Hf3N2 (space group R3m), (01-12) surface by DFT (r2SCAN) → surface energy 2.15 J/m²
WRu2Ir (space group Pmm2), (010) surface by DFT (r2SCAN) → surface energy 2.86 J/m²
CaSnN2 (space group R-3m) by r2SCAN+rVV10 → density 5.98 g/cm³, energy above competing phases -126 meV/atom, cohesive energy 4.50 eV/atom
Ta2O5 (tantalum(V) oxide) (space group Pmmn) by DFT (r2SCAN) → formation energy -3.08 eV per atom; vs measured: Ta2O5 (phase not stated): formation enthalpy -2090.9 kJ/mol, or -3.0958 eV/atom (298 K)